Simulation summary

At the PET-MAD-S 1.6+D3(BJ) (machine-learned potential) level, Bi2Sb2Se3Te3 (Pm) (-1.5% biaxial (001) strain at constant perpendicular cell length) shows an elastic strain energy of 3.736 meV atom⁻¹ and an average in-plane stress (tensile positive) of -1.342 GPa.
At the PBE+U level, K2AgFeF6 (potassium silver iron fluoride) (Fm-3m) (uniaxially strained by +2% along [111], zero transverse strain) (remark: not the ground state; doubtful) shows a reciprocal of the direction-averaged inverse hole effective mass of 1.702 m0.